First-principles data

With DFT-PBEsol, we obtain for MgTaPt2 (P4/mmm) a vt (polycrystal) of 2.455 km/s and a θD from the mean sound velocity of 325.1 K.

Calculations on Be2Zn4S2TeSe3 (C2) with PET-MAD-S 1.6 (machine-learned potential) yield a vt (polycrystal) of 2.814 km/s and a θD from the mean sound velocity of 340.1 K.

With PET-MAD-S 1.6 (machine-learned potential), we obtain for MgCdHgZnTe4 (Pm) a vt (polycrystal) of 1.624 km/s and a θD from the mean sound velocity of 168.9 K.

Calculations on ZnHfS3 (R-3c) with DFT-HSE06 yield a vt (polycrystal) of 2.768 km/s and a θD from the mean sound velocity of 334.1 K.

With DFT-PBEsol, we obtain for Mg3Se2Te (Imm2) a vt (polycrystal) of 1.988 km/s and a θD from the mean sound velocity of 218.3 K.

With HISS, we obtain for Mg2La4TlGaN2 (I4/mmm) a vt (polycrystal) of 2.834 km/s and a θD from the mean sound velocity of 327.2 K.

With SevenNet-l3i5 (machine-learned potential), we obtain for Ti4Nb3MoN4 (I4mm) (remark: doubtful: it relaxed to a cell whose proportions differ from the given one's by over 8%) a vt (polycrystal) of 3.618 km/s and a θD from the mean sound velocity of 515.5 K.

With DFT-PBEsol, we obtain for Mg3ZnSe3Te (Pm) a vt (polycrystal) of 1.995 km/s and a θD from the mean sound velocity of 223.4 K.

With PBEsol+D3(BJ), we obtain for Sr3SSe2 (Immm) a vt (polycrystal) of 2.731 km/s and a θD from the mean sound velocity of 297.5 K.

With DFT-PBEsol, we obtain for Na6Al2As3P (Cm) a vt (polycrystal) of 2.290 km/s and a θD from the mean sound velocity of 264.6 K.

With DFT-PBEsol, we obtain for SrNiAuZn2 (Cmcm) a vt (polycrystal) of 1.599 km/s and a θD from the mean sound velocity of 201.8 K.

Calculations on NaLi5Cl3Br3 (P1) with DFT-PBEsol yield a vt (polycrystal) of 1.534 km/s and a θD from the mean sound velocity of 179.7 K.